Simulation summary

Q: What does DFT-r2SCAN give for monoclinic Ca$_3$Ga$_2$N$_4$ (space group C2/m, monoclinic)?
A: The average Ca vibrational frequency ω$_{av}$ is 228 cm⁻¹, the average Ga vibrational frequency ω$_{av}$ is 214 cm⁻¹ and the average N vibrational frequency ω$_{av}$ is 449 cm⁻¹.